1. Cu$_2$SrO$_2$ (I4$_1$/amd, No. 141): SevenNet-l3i5 (machine-learned potential) V/N 15.0 Å^3/atom
2. Ag$_3$Pt$_2$Y$_3$ (P-62m, No. 189): LDA V/N 20.5 Å^3/atom